According to GGA-PBEsol, monoclinic ordered Ga0.5Al0.5As (space group Cm) has a lattice parameter a of 17.45 Å, a unit-cell edge length b of 4.016 Å, a c of 8.031 Å, a crystal density of 4.487 g/cm³, a mean nearest-neighbour distance of 2.455 Å and a β (conventional cell) of 103.3 deg.

At the GGA-PBEsol level, the neutral point defect V_W in hexagonal ordered W0.5Mo0.5N (space group P63/mmc) (32-atom cell) shows a near-Fermi-level density of states (DOS, window half-width ≈ 0.4 eV) of 0.344 states/eV per atom.

At the GGA-PBEsol level, GeSiO4 (space group C2) shows a computed widest gap in the density of states around EF of 4.088 eV and a computed electronic gap between occupied and empty levels of 4.088 eV.

At the r²SCAN level, triclinic ordered Si1.5Sn0.25Ge0.25C (space group P1) shows an E_f of 0.26 eV atom⁻¹.

According to GGA-PBE, the (111) surface of CaF2 (space group Fm-3m) (6.3 Å film) has an IP of 8.02 eV. When CaF2 (Fm-3m) is measured, the ionisation energy is 11.96 eV (printed as work function, counted from valence band top).

At the EAM (force field) level, tetragonal AgAlCu (space group I4mm) shows an atomic volume of 15.7 Å³ per atom.

According to GLLB-SC, orthorhombic ordered ZnSe0.5S0.25Te0.25 (space group Pmm2) has an electron effective mass of 0.13 m0.

According to GGA-PBEsol, the monoclinic Al2GaN4Y (010) surface (space group C2/m) (6.1 Å film) has a surface energy of 1.94 J/m2.

According to GGA-PBEsol, monoclinic C5GeSi5Sn (space group Cm) has an average nearest-neighbor distance around Ge (CN = 4) of 2.271 Å and an average nearest-neighbor distance around C (CN = 4) of 1.982 Å.

According to GGA-PBEsol, rhombohedral In2N4ScY (space group R-3m) has a θD from elastic constants of 533.1 K.

According to GGA-PBEsol, the rhombohedral IrPd (10-11) surface (space group R-3m) (9.4 Å film) has a workfunction of 5.24 eV.

At the SevenNet-l3i5+D3(BJ) (machine-learned potential) level, tetragonal CaCdCl6Rb2 (space group P4/mmm) shows a mixing energy relative to RbCaCl3 and RbCdCl3 in the Pm-3m structure of 2.423 meV per atom.